First-principles data

KReCl6 (space group R-3) / GGA-PBEsol / mean atomic volume: 25.5 Å³ per atom
intermetallic YNiHgSn₂ (space group I-4m2) / GGA-PBEsol / mean atomic volume: 21.8 Å³ per atom